1. gaseous BCl2(OSiH3), name: dichloro(siloxy)borane: ωB97M-V//ωB97X-D3(BJ) (remark: not checked against measurements) vertical ionization energy 11.53 eV, adiabatic ionization energy 10.68 eV
2. isolated neutral Ga–Ta atom pair, ΔE = E_pair − ΣE_atom, lowest electronic state identified: scalar-relativistic MP2 (remark: not checked against measurements; lacks spin-orbit coupling, which matters here) interaction energy (1 Å apart) 166.1 eV, interaction energy (1.1 Å apart) 104.5 eV, interaction energy (1.2 Å apart) 66.50 eV, interaction energy (1.3 Å apart) 42.83 eV, interaction energy (1.4 Å apart) 27.58 eV, interaction energy (1.5 Å apart) 17.68 eV
3. bare α-quartz SiO2(0001), closed by siloxane bridges, reaction BCl3 → BCl2* + Cl* (dissociative adsorption), 1.44 nm² cell: r²SCAN+rVV10 (remark: one edge is a state of the slab's back) calculated gap of the thin slab with its surface states (before the step) 6.52 eV, calculated gap of the thin slab with its surface states (at the transition state) 5.52 eV
4. Mo(110) (bare) against a-Si3N4 terminated by NH2 at 4.3 per nm² and NH at 4.3 per nm², initial uptake of bis(cyclopentadienyl)dihydridomolybdenum with no inhibitor, at 10 Pa precursor: transition-state theory on r²SCAN+rVV10 (no better than guessing on published processes) (remark: this method missed its lab check on sticking probabilities; first steps on ideal surfaces, not a film's selectivity; one patch of a glass that a learned potential made; the slab has a lower form; this approach missed its lab check on selectivity; uptake on Mo(110) may be too high) log10 of the uptake rate on Mo(110) over that on Si3N4 (150 °C) 21.8, log10 of the uptake rate on Mo(110) over that on Si3N4 (250 °C) 18.7, log10 of the uptake rate on Mo(110) over that on Si3N4 (350 °C) 16.6
5. bare Co(0001), reaction HfCl4 → HfCl3* + Cl* at a full inhibitor layer of (dimethylamino)trimethylsilane (bound by SiMe3(NMe2) → SiC5H14N* + ½ H2; 2.0 per nm²), less one molecule per cell,, 1.47 nm² cell, gas at 10 Pa: transition-state theory on optB88-vdW//r²SCAN+rVV10 (remark: not checked against measurements; from a constrained structure, not a true saddle; the product can fall back, so it assumes a further step that takes 1 s; with estimated vibrations) log10 of the net rate per site in s⁻¹, ignoring competing reactions (150 °C) -0.7, log10 of the net rate per site in s⁻¹, ignoring competing reactions (250 °C) -0.4, log10 of the net rate per site in s⁻¹, ignoring competing reactions (350 °C) -0.1
6. zincblende Ge0.5Si0.5, P_i: r²SCAN with HSE06 band edges (remark: a lower state may be missing; a charge may not be stable) zero phonon line (electron capture at charge +1) 0.62 eV, relaxation energy (electron capture at charge +1) 0.52 eV, mean phonon energy (electron capture at charge +1) 18 meV, lower bound on the Huang Rhys factor (electron capture at charge +1) 29.7, classical barrier to nonradiative capture (electron capture at charge +1) 0.00 eV
7. gas-phase protolysis Ir(EtCp)(cod) + HCl → Ir(cod)Cl + EtCpH, EtCpH: 1-ethylcyclopentadiene, cod: 1,5-cyclooctadiene: transition-state theory with Eckart tunneling on r²SCAN-D4//ωB97X-D3(BJ) (remark: the same calculation in ωB97M-V missed its lab check on rates) log10 of the rate constant in cm³ molecule⁻¹ s⁻¹ (100 °C, high-pressure limit) -24.3, log10 of the rate constant in cm³ molecule⁻¹ s⁻¹ (200 °C, high-pressure limit) -22.0, log10 of the rate constant in cm³ molecule⁻¹ s⁻¹ (300 °C, high-pressure limit) -20.5, log10 of the rate constant in cm³ molecule⁻¹ s⁻¹ (400 °C, high-pressure limit) -19.5
8. gaseous Ru(EtCp)(dmpd), dmpd: 2,4-dimethylpentadienyl: PBE0-D3(BJ) dipole moment 0.98 D, HOMO energy -5.67 eV, calculated HOMO-LUMO gap 5.46 eV, zero-point energy 794.5 kJ/mol, standard entropy at 298 K 512 J/(mol K)
9. non-polar orthorhombic (Pbcn) HfO2 with Ti on 25% of the cation sites, stress-free, one quasi-random Hf24Ti8O64 cell: r²SCAN+rVV10 (remark: not checked against measurements) energy relative to the polar Pca21 phase -15.7 meV per formula unit
10. RhO(hfac) species adsorbed on a (211)-oriented rhodium surface, hfac: hexafluoroacetylacetonate: rev-vdW-DF2 shortest bond from adsorbate Rh to surface Rh 2.60 Å, shortest bond from adsorbate O to surface Rh 1.98 Å, shortest bond from adsorbate C to surface Rh 2.12 Å, longest Rh-O bond length within the adsorbate 2.02 Å, longest O-C bond length within the adsorbate 1.38 Å, longest C-C bond length within the adsorbate 1.54 Å
11. BH2OC(CH3)(CHC(CH3)(O))(a) → BHOC(CH3)(CHC(CH3)(O))(a) + H(a) on ruthenium(0001): rev-vdW-DF2 (remark: this method missed its lab check) activation barrier from the adsorbed reactant 0.04 eV, energy of the transition state relative to the gas-phase reactant -2.68 eV
12. dissociative attachment of a free electron to Si2H4 (gas phase, products Si2H3⁻ and H), parent molecule: disilene: CCSD(T)//ωB97X-D3(BJ) (remark: not checked against measurements) thermochemical threshold energy at 0 K 1.18 eV
13. amorphous In-Ga oxide (In:Ga = 3:1), O atom (bonded to 3 In; 3.17 Å from the defect) at an O vacancy (charge 0; the missing O was bonded to 3 In and 1 Ga; nearest metals Ga at 1.5 Å, In at 1.8 Å, In at 2.4 Å, In at 3.3 Å and Ga at 3.3 Å): HSE06 on r²SCAN geometries (remark: such values missed their lab check; a learned potential made the glass) quadrupole coupling C_Q of ¹⁷O 5.75 MHz
14. InGaZnO4 (amorphous, low density, 4.75 g/cm³), O atom (bonded to 1 Ga and 2 Zn; 2.73 Å from the defect) at interstitial H (charge -1; as H on metal; nearest metals Ga at 1.6 Å, In at 2.3 Å, Zn at 2.7 Å, Ga at 3.0 Å and Ga at 3.0 Å): r2SCAN (remark: not checked against measurements; a learned potential made the glass; usually not the lowest form at this charge; includes a lasting rearrangement of the glass; without the cell's charged background, about 0.2 eV higher per unit of positive charge; with the core hole its sign may differ) initial-state O 1s binding-energy shift (relative to its element's mean in the defect-free film) -0.34 eV, initial-state O 1s binding-energy shift (relative to the same atom without the defect) 0.01 eV
15. Cl substituting for Al at the Σ3 (112)[1-10] symmetric tilt grain boundary in IrAl with the CsCl structure, substitutional at the most open Al site, one solute per 0.88 nm²: r2SCAN (remark: not checked against measurements) segregation energy from a substitutional site in bulk IrAl (negative if bound) -0.64 eV
16. the reaction Hf(N(CH3)2)N* → Hf(N(CH3)2)* + N* on Hf/N-terminated HfN(100): harmonic transition-state theory on rev-vdW-DF2 (remark: this method missed its lab check on barriers; the program warned about an electronic state; the saddle has no imaginary mode on a rigid slab) log10 of the forward rate constant in s⁻¹ (200 °C) -16.3, log10 of the forward rate constant in s⁻¹ (300 °C) -11.0, log10 of the forward rate constant in s⁻¹ (400 °C) -7.3, log10 of the backward rate constant in s⁻¹ (300 °C, per site at unit coverages) 13.1
17. bare molybdenum(110), reaction PhNMe2 → C8H10N* + H* (by C-H scission; PhNMe2 = N,N-dimethylaniline), 1.12 nm² surface unit cell: RPBE//r²SCAN+rVV10 (remark: not checked against measurements) reaction energy (from the separated reactants to the adsorbed products) -1.38 eV
18. gaseous NbCl4(NHMe), name: tetrachloro(methylamido)niobium: r²SCAN-D4//ωB97X-D3(BJ) (remark: not checked against measurements; the ion is at best metastable) adiabatic ionization energy 8.57 eV
19. P42/nmc Hf0.5Zr0.5O2 containing 6.25% uncompensated V_O per O site, fully relaxed Hf16Zr16O60 supercell, one special quasi-random structure: r2SCAN (remark: not checked against measurements) mean optical permittivity 5.82
20. bare TiN(100), reaction [C6H6N]* + MoCp2H2 → H* + [C6H6N]MoH(C5H5)2 (MoCp2H2 = bis(cyclopentadienyl)dihydridomolybdenum) at a full inhibitor layer of aniline (bound by aniline → C6H6N* + ½ H2; 4.5 per nm²), 1.78 nm² cell, gas at 10 Pa: transition-state theory on r²SCAN+rVV10 (remark: not checked against measurements; from a constrained structure, not a true saddle; its electronic state is in doubt; with estimated vibrations) log10 of the prefactor of the reaction from the adsorbed state in s⁻¹ (250 °C) 12.3, log10 of the rate constant of the reaction from the adsorbed state in s⁻¹ (250 °C) -35.4
21. β-Si3N4(0001) with a mixed termination of 6.0 OH nm⁻² and 6.0 NH nm⁻², etch step (*N)2(*NH)SiF + HCl(g) → (*N)(*NH)SiClF + *NH (HCl breaking the Si-N back bond (to *N)), 1.50 nm² supercell: r²SCAN+rVV10 (remark: the surface is metastable, as it has a lower form) change in the cell's outward dipole (with the products adsorbed, from the surface before the step) -0.04 e Å
22. cubic Si in #227, coherent twin boundary with (111) as the twin plane, ε∥ = +2% (biaxial, in-plane, tension positive): r2SCAN (remark: not checked against measurements) fault energy 33.0 mJ/m²
23. monoclinic (P21/c) ZrO2 with Mg on 3.12% of the cation sites and compensating vacancies on 1.56% of the O sites, stress-free, one quasi-random Zr31MgO63 cell: HSE06 (remark: not checked against measurements) calculated band gap (counting any defect levels) 5.17 eV
24. polar orthorhombic (Pca21) ZrO2 with Ce on 6.25% of the cation sites, single-domain (111) epitaxial film at +1% in-plane biaxial strain, single Zr30Ce2O64 SQS, 1 ∥ long axis, 3 ∥ polarization defined relative to the fluorite phase: LDA (remark: not checked against measurements) piezoelectric constant d33,f of a clamped film (along its normal) -1.59 pm/V